[r²SCAN] PtHf2 [I4/mmm, no. 139]: root-mean-square Fermi velocity = 6.73 10⁵ m/s, plasma frequency along a = 5.37 eV, plasma frequency along b = 5.37 eV, plasma frequency along c = 5.22 eV
[r²SCAN] CaNi4B [P6/mmm]: root-mean-square Fermi velocity = 3.21 10⁵ m/s, plasma frequency along a = 3.11 eV, plasma frequency along b = 3.11 eV, plasma frequency along c = 3.26 eV
[r²SCAN] ζ-Ti4N3: root-mean-square Fermi velocity = 3.27 10⁵ m/s, plasma frequency along a = 3.29 eV, plasma frequency along b = 3.29 eV, plasma frequency along c = 3.96 eV
[r²SCAN] Cu2Te3 [C2/m, no. 12]: root-mean-square Fermi velocity = 5.98 10⁵ m/s, plasma frequency along a = 3.44 eV, plasma frequency along b = 4.27 eV, plasma frequency along c = 4.19 eV, mean plasma frequency within the layers in r2SCAN = 3.88 eV
[r²SCAN] AuCa3 [Pnma, no. 62]: root-mean-square Fermi velocity = 3.49 10⁵ m/s, plasma frequency along a = 2.70 eV, plasma frequency along b = 3.11 eV, plasma frequency along c = 2.80 eV
[r²SCAN] ZrHfN2 [R-3m, no. 166]: root-mean-square Fermi velocity = 9.47 10⁵ m/s, plasma frequency along a = 8.18 eV, plasma frequency along b = 8.18 eV, plasma frequency along c = 7.16 eV
[r²SCAN] Sc2YSb [Cmcm, no. 63]: root-mean-square Fermi velocity = 1.43 10⁵ m/s, plasma frequency along a = 1.03 eV, plasma frequency along b = 0.88 eV, plasma frequency along c = 1.18 eV
[r²SCAN] D0a Ni3Mo: root-mean-square Fermi velocity = 2.94 10⁵ m/s, plasma frequency along a = 2.75 eV, plasma frequency along b = 5.69 eV, plasma frequency along c = 2.40 eV
[r²SCAN] Zr4CN3 [R-3m, no. 166]: root-mean-square Fermi velocity = 8.74 10⁵ m/s, plasma frequency along a = 7.26 eV, plasma frequency along b = 7.26 eV, plasma frequency along c = 5.97 eV
[r²SCAN] NiSc3C4 [Immm, no. 71]: root-mean-square Fermi velocity = 3.71 10⁵ m/s, plasma frequency along a = 3.33 eV, plasma frequency along b = 2.65 eV, plasma frequency along c = 1.62 eV
[r²SCAN] Ga3Ta [I4/mmm, no. 139]: root-mean-square Fermi velocity = 4.56 10⁵ m/s, plasma frequency along a = 2.36 eV, plasma frequency along b = 2.36 eV, plasma frequency along c = 2.41 eV
[r²SCAN] GaCu5P [P4/mmm, no. 123]: root-mean-square Fermi velocity = 8.36 10⁵ m/s, plasma frequency along a = 6.61 eV, plasma frequency along b = 6.61 eV, plasma frequency along c = 6.13 eV
[r²SCAN] Al3Cu2 [P-3m1, no. 164]: root-mean-square Fermi velocity = 10.67 10⁵ m/s, plasma frequency along a = 6.42 eV, plasma frequency along b = 6.42 eV, plasma frequency along c = 5.79 eV
[r²SCAN] Ti3Sb [Pm-3n, no. 223]: root-mean-square Fermi velocity = 3.18 10⁵ m/s, plasma frequency along a = 2.90 eV, plasma frequency along b = 2.90 eV, plasma frequency along c = 2.90 eV
[r²SCAN] Ni2Se3 [P-31c]: root-mean-square Fermi velocity = 3.20 10⁵ m/s, plasma frequency along a = 2.25 eV, plasma frequency along b = 2.25 eV, plasma frequency along c = 3.02 eV
[r²SCAN] WMo3 [Fm-3m]: root-mean-square Fermi velocity = 8.06 10⁵ m/s, plasma frequency along a = 7.37 eV, plasma frequency along b = 7.37 eV, plasma frequency along c = 7.37 eV
[r²SCAN] AuPd3Mg2 [P4/mmm, no. 123]: root-mean-square Fermi velocity = 7.80 10⁵ m/s, plasma frequency along a = 5.71 eV, plasma frequency along b = 5.71 eV, plasma frequency along c = 4.54 eV
[r²SCAN] Ag2SrLi2 [I4/mmm, no. 139]: root-mean-square Fermi velocity = 7.22 10⁵ m/s, plasma frequency along a = 4.29 eV, plasma frequency along b = 4.29 eV, plasma frequency along c = 6.43 eV
[r²SCAN] B2 RhAl [Pm-3m]: root-mean-square Fermi velocity = 7.73 10⁵ m/s, plasma frequency along a = 5.06 eV, plasma frequency along b = 5.06 eV, plasma frequency along c = 5.06 eV
[r²SCAN] AuPdTe4 [P2/m, no. 10]: root-mean-square Fermi velocity = 6.31 10⁵ m/s, plasma frequency along a = 4.38 eV, plasma frequency along b = 4.41 eV, plasma frequency along c = 4.06 eV
[r²SCAN] Al10Fe2La [Cmcm, no. 63]: root-mean-square Fermi velocity = 2.29 10⁵ m/s, plasma frequency along a = 1.82 eV, plasma frequency along b = 2.42 eV, plasma frequency along c = 1.63 eV
[r²SCAN] Ni2W3N [P4132, no. 213]: root-mean-square Fermi velocity = 1.83 10⁵ m/s, plasma frequency along a = 1.58 eV, plasma frequency along b = 1.58 eV, plasma frequency along c = 1.58 eV
[r²SCAN] NbZr3C4 [Pm-3m, no. 221]: root-mean-square Fermi velocity = 7.30 10⁵ m/s, plasma frequency along a = 4.85 eV, plasma frequency along b = 4.85 eV, plasma frequency along c = 4.85 eV
[r²SCAN] Al3AuNb3 [Cmcm, no. 63]: root-mean-square Fermi velocity = 3.68 10⁵ m/s, plasma frequency along a = 2.82 eV, plasma frequency along b = 2.32 eV, plasma frequency along c = 3.40 eV